Compound  Symmetry  System  Functional  Mean density of states in a window of roughly ±0.4 eV centred on EF [states/eV per atom]
WSiC₂  P3m1, no. 156  W-site Nb (site 1 of 2), 1 out of 8  LDA  0.336